DFT results

At the mBJ level, CdHg2S2Se [R3m, rhombohedral] shows a conduction-band effective mass of 0.12 m₀.
According to WC, SbGaS3 [R3c, rhombohedral] (remark: doubtful) has a conduction-band effective mass of 0.72 m₀.
At the DFT (PBEsol) level, ordered CdPbS0.5Te1.5 [P3m1, trigonal] (remark: doubtful) shows a conduction-band effective mass of 0.22 m₀.
At the SCAN+rVV10 level, rubidium tellurate [I4/mmm, tetragonal] shows a conduction-band effective mass of 0.71 m₀.
At the r2SCAN+rVV10 level, manganese metasilicate [Pmma, orthorhombic] (remark: not the ground state) shows a conduction-band effective mass of 0.55 m₀.
At the r2SCAN meta-GGA level, HfSnGe2O8 [P2/m, monoclinic] shows a conduction-band effective mass of 0.29 m₀.
According to WC, AgGaSeTe [Cc, monoclinic] (remark: doubtful: the gap is so narrow that the bands may be inverted) has a conduction-band effective mass of 0.04 m₀.
According to DFT (PBEsol), Na4GaCl5 [C2/m, monoclinic] (remark: doubtful) has a conduction-band effective mass of 1.28 m₀.
At the DFT (PBEsol) level, BaSr2V2O8 [R3m, rhombohedral] shows a conduction-band effective mass of 1.94 m₀.
According to AM05, SrLiAuGeS2Se2 [P1, triclinic] has a conduction-band effective mass of 0.43 m₀.
According to r2SCAN meta-GGA, ordered MgSnP0.5As1.5 [C2, monoclinic] has a conduction-band effective mass of 0.11 m₀.
According to LAK, SrH2PbO2BrCl [Cm, monoclinic] has a conduction-band effective mass of 0.81 m₀.
According to SOGGA, BaZrN2 [I-42d, tetragonal] has a conduction-band effective mass of 0.40 m₀.
According to mBJ, MgCu2SiS2Se2 [Fmm2, orthorhombic] has a conduction-band effective mass of 0.30 m₀.
At the DFT (PBEsol) level, rubidium tetrachlorozincate [I4/mmm, tetragonal] shows a conduction-band effective mass of 0.51 m₀.
According to DFT (PBEsol), ordered BaS0.2Se0.8 [Immm, orthorhombic] (remark: doubtful) has a conduction-band effective mass of 0.41 m₀.
At the r2SCAN+D3(BJ)-ATM level, K2OsO2BrCl3 [Fmm2, orthorhombic] (remark: doubtful) shows a conduction-band effective mass of 5.44 m₀.
According to EV93, Cd2HgZn3Te6 [P3m1, trigonal] has a conduction-band effective mass of 0.09 m₀.
At the r2SCAN+D4 level, K2Cd2F4BrCl [I4mm] shows a conduction-band effective mass of 0.42 m₀.
At the HISS+SOC level, Tl2PbCl6 [P-3m1] shows a conduction-band effective mass of 0.74 m₀.
According to DFT (PBEsol), ordered Mg1.5Zn0.5SiO4 [P-3m1, trigonal] has a conduction-band effective mass of 0.39 m₀.
At the r2SCAN+D3(BJ) level, Al2GaP3Ge3S3 [P31m] shows a conduction-band effective mass of 0.48 m₀.
At the MGGAC level, Ca2LaTaO6 [C2/m, monoclinic] shows a conduction-band effective mass of 0.83 m₀.
At the HSE06 hybrid DFT level, CsNS3 [R3m, rhombohedral] shows a conduction-band effective mass of 0.91 m₀.
At the PBEsol+D3(BJ) level, BaBi2S2O4 [C2, monoclinic] shows a conduction-band effective mass of 0.25 m₀.
According to DFT (PBEsol), Ba2CaTa2O8 [R-3m, rhombohedral] has a conduction-band effective mass of 0.44 m₀.
According to DFT (PBEsol), Ca2AlTaO6 [Fm-3m, cubic] has a conduction-band effective mass of 0.74 m₀.
At the TPSS level, CsBe4As3 [P4/mmm, tetragonal] shows a conduction-band effective mass of 0.36 m₀.
According to DFT-LDA, MgZn2SeTe2 [P3m1, trigonal] has a conduction-band effective mass of 0.10 m₀.
According to DFT (PBEsol), Mg2TaN3 [C2/c, monoclinic] has a conduction-band effective mass of 0.58 m₀.
At the r2SCAN+rVV10 level, BaGaAlSe4 [P4/nbm, tetragonal] shows a conduction-band effective mass of 0.33 m₀.
According to HSE06 hybrid DFT, BaMgTe2 [R3m, rhombohedral] (remark: doubtful) has a conduction-band effective mass of 0.68 m₀.